{"compound": "AuAl7", "space_group": "Fm-3m", "system": "neutral Al vacancy defect (next to 10 Al and 2 Au), cell size N_atoms = 64", "method": "DFT (r2SCAN)", "average outward displacement of the defect's nearest neighbors [angstrom]": -0.051, "greatest distance moved by any host atom [angstrom]": 0.070}
{"compound": "Y6In2NO", "space_group": "Fm-3m", "system": "neutral O vacancy defect, cell size N_atoms = 40", "method": "DFT (r2SCAN)", "average outward displacement of the defect's nearest neighbors [angstrom]": 0.032, "greatest distance moved by any host atom [angstrom]": 0.032}
{"compound": "SiGe", "space_group": "Pmmn", "system": "neutral antisite Si on the Ge sublattice, cell size N_atoms = 32", "method": "DFT (r2SCAN)", "average outward displacement of the defect's nearest neighbors [angstrom]": -0.038, "greatest distance moved by any host atom [angstrom]": 0.040}
{"compound": "Ag3AuS2", "space_group": "C2/c", "system": "neutral Ag vacancy (12-fold site), 24-atom cell", "method": "DFT (r2SCAN)", "average outward displacement of the defect's nearest neighbors [angstrom]": 0.001, "greatest distance moved by any host atom [angstrom]": 0.122}
{"compound": "Ni4AgAl5", "space_group": "P4/mmm", "system": "neutral Ag vacancy defect, cell size N_atoms = 40", "method": "DFT (r2SCAN)", "average outward displacement of the defect's nearest neighbors [angstrom]": -0.045, "greatest distance moved by any host atom [angstrom]": 0.073}
{"compound": "KCuHfS3", "space_group": "Cmcm", "system": "neutral antisite Cu on the Hf sublattice, cell size N_atoms = 36", "method": "DFT (r2SCAN)", "average outward displacement of the defect's nearest neighbors [angstrom]": -0.031, "greatest distance moved by any host atom [angstrom]": 0.080}
{"compound": "HfAuAl", "space_group": "F-43m", "system": "neutral antisite Al on the Au sublattice, cell size N_atoms = 48", "method": "DFT (r2SCAN)", "average outward displacement of the defect's nearest neighbors [angstrom]": 0.012, "greatest distance moved by any host atom [angstrom]": 0.025}
{"compound": "Ti3Fe8Al", "space_group": "R3m", "system": "neutral Fe vacancy defect (site 2 of 4), cell size N_atoms = 36", "method": "DFT (PBEsol)", "remark": "doubtful", "average outward displacement of the defect's nearest neighbors [angstrom]": -0.079, "greatest distance moved by any host atom [angstrom]": 0.090}
{"compound": "CrPt6Ga", "space_group": "P4/mmm", "system": "neutral Pt vacancy (next to 4 Cr and 8 Pt), 32-atom cell", "method": "DFT (r2SCAN)", "average outward displacement of the defect's nearest neighbors [angstrom]": -0.071, "greatest distance moved by any host atom [angstrom]": 0.076}
{"compound": "Ga6AsSb5", "space_group": "R3", "system": "neutral Sb vacancy (site 2 of 3), 24-atom cell", "method": "DFT (r2SCAN)", "average outward displacement of the defect's nearest neighbors [angstrom]": -0.802, "greatest distance moved by any host atom [angstrom]": 2.791}
{"compound": "WTiMo2Te8", "space_group": "P-6m2", "system": "neutral W vacancy defect, cell size N_atoms = 48", "method": "r²SCAN+rVV10", "average outward displacement of the defect's nearest neighbors [angstrom]": -0.053, "greatest distance moved by any host atom [angstrom]": 0.155}
{"compound": "Ge5Si7", "space_group": "P-4m2", "system": "neutral antisite Ge on the Si sublattice (site 2 of 4), cell size N_atoms = 48", "method": "DFT (r2SCAN)", "average outward displacement of the defect's nearest neighbors [angstrom]": 0.037, "greatest distance moved by any host atom [angstrom]": 0.037}
{"compound": "La2AsSb", "space_group": "P63/mmc", "system": "neutral Sb vacancy, 32-atom cell", "method": "DFT (r2SCAN)", "average outward displacement of the defect's nearest neighbors [angstrom]": 0.066, "greatest distance moved by any host atom [angstrom]": 0.068}
{"compound": "MgPt12Ga3", "space_group": "P4/mmm", "system": "neutral antisite Pt on the Ga sublattice (site 2 of 2), cell size N_atoms = 32", "method": "DFT (r2SCAN)", "average outward displacement of the defect's nearest neighbors [angstrom]": 0.023, "greatest distance moved by any host atom [angstrom]": 0.042}
{"compound": "SnSi6", "space_group": "Cm", "system": "neutral Si vacancy defect (site 1 of 12), cell size N_atoms = 42", "method": "DFT (PBEsol)", "remark": "doubtful: a label or description may not fit the structure that was computed", "average outward displacement of the defect's nearest neighbors [angstrom]": -0.573, "greatest distance moved by any host atom [angstrom]": 2.027}
{"compound": "BaSr2Zn", "space_group": "P4mm", "system": "neutral Sr vacancy defect (12-fold site), cell size N_atoms = 32", "method": "DFT (r2SCAN)", "average outward displacement of the defect's nearest neighbors [angstrom]": -0.082, "greatest distance moved by any host atom [angstrom]": 0.388}